First-principles data

When Cu$_2$C$_5$NH$_4$SBr in Pc is calculated with r2SCAN with spin–orbit coupling, the spin splitting of the valence band is 18 meV, the valence-band spin-splitting coefficient α is 0.06 eV Å and the spin splitting Δ$_{CB}$ is 0.00 meV.

We ran r2SCAN with spin–orbit coupling on Ca$_3$Si$_4$ in P6$_3$/m and found that its spin splitting of the valence band is 0.00 meV, its valence-band spin-splitting coefficient α is 0.00 eV Å, its spin splitting Δ$_{CB}$ is 0.00 meV and its SOC-induced spin-splitting parameter α (conduction band) is 0.00 eV Å.

We ran r2SCAN with spin–orbit coupling on Au$_2$BaF$_{12}$ in P$\bar{4}$m2 and found that its spin splitting of the valence band is 0.00 meV and its spin splitting Δ$_{CB}$ is 0.00 meV.

When natron (Na$_2$CO$_3$·10H$_2$O) is calculated with r2SCAN with spin–orbit coupling, the spin splitting of the valence band is 0.00 meV and the spin splitting Δ$_{CB}$ is 0.00 meV.

When CuNBr in P2$_1$/c is calculated with r2SCAN with spin–orbit coupling, the spin splitting of the valence band is 0.00 meV, the valence-band spin-splitting coefficient α is 0.00 eV Å, the spin splitting Δ$_{CB}$ is 0.00 meV and the SOC-induced spin-splitting parameter α (conduction band) is 0.00 eV Å.

When AuAcAsH in P3m1 is calculated with r2SCAN with spin–orbit coupling, the spin splitting of the valence band is 26 meV, the valence-band spin-splitting coefficient α is 0.46 eV Å, the spin splitting Δ$_{CB}$ is 2 meV and the SOC-induced spin-splitting parameter α (conduction band) is 0.14 eV Å.

When AuCs$_4$Br$_2$Cl in P2/m is calculated with r2SCAN with spin–orbit coupling, the spin splitting of the valence band is 0.00 meV, the valence-band spin-splitting coefficient α is 0.00 eV Å, the spin splitting Δ$_{CB}$ is 0.00 meV and the SOC-induced spin-splitting parameter α (conduction band) is 0.00 eV Å.

We ran r2SCAN with spin–orbit coupling on Rb$_2$SeCl$_6$ in Fm$\bar{3}$m and found that its spin splitting of the valence band is 0.00 meV, its valence-band spin-splitting coefficient α is 0.00 eV Å, its spin splitting Δ$_{CB}$ is 0.00 meV and its SOC-induced spin-splitting parameter α (conduction band) is 0.00 eV Å.

We ran r2SCAN with spin–orbit coupling on GaInTe$_3$ in Cc and found that its spin splitting of the valence band is 0.00 meV, its valence-band spin-splitting coefficient α is 0.26 eV Å and its spin splitting Δ$_{CB}$ is 22 meV.

We ran r2SCAN with spin–orbit coupling on NbOF$_3$ (niobium oxytrifluoride) in Immm and found that its spin splitting of the valence band is 0.00 meV, its valence-band spin-splitting coefficient α is 0.00 eV Å, its spin splitting Δ$_{CB}$ is 0.00 meV and its SOC-induced spin-splitting parameter α (conduction band) is 0.00 eV Å.

We ran r2SCAN with spin–orbit coupling on AlCsAs$_2$O$_7$ in P$\bar{1}$ and found that its spin splitting of the valence band is 0.00 meV, its valence-band spin-splitting coefficient α is 0.00 eV Å, its spin splitting Δ$_{CB}$ is 0.00 meV and its SOC-induced spin-splitting parameter α (conduction band) is 0.00 eV Å.

When ZrGeF$_6$ in Cmme is calculated with r2SCAN with spin–orbit coupling, the spin splitting of the valence band is 0.00 meV, the valence-band spin-splitting coefficient α is 0.00 eV Å, the spin splitting Δ$_{CB}$ is 0.00 meV and the SOC-induced spin-splitting parameter α (conduction band) is 0.00 eV Å.

We ran r2SCAN with spin–orbit coupling on Li2TeS3 in P21/c and found that its spin splitting of the valence band is 0.00 meV, its valence-band spin-splitting coefficient α is 0.00 eV Å, its spin splitting Δ$_{CB}$ is 0.00 meV and its SOC-induced spin-splitting parameter α (conduction band) is 0.00 eV Å.

When K$_2$HfAs$_2$O$_8$ in P$\bar{3}$ is calculated with r2SCAN with spin–orbit coupling, the spin splitting of the valence band is 0.00 meV, the valence-band spin-splitting coefficient α is 0.00 eV Å, the spin splitting Δ$_{CB}$ is 0.00 meV and the SOC-induced spin-splitting parameter α (conduction band) is 0.00 eV Å.

We ran r2SCAN with spin–orbit coupling on C13H11N3O2S in P-1 and found that its spin splitting of the valence band is 0.00 meV, its valence-band spin-splitting coefficient α is 0.00 eV Å, its spin splitting Δ$_{CB}$ is 0.00 meV and its SOC-induced spin-splitting parameter α (conduction band) is 0.00 eV Å.

When CsNO$_2$ (cesium nitrite) in P3$_1$21 is calculated with r2SCAN with spin–orbit coupling, the spin splitting of the valence band is 1 meV and the spin splitting Δ$_{CB}$ is 0.00 meV.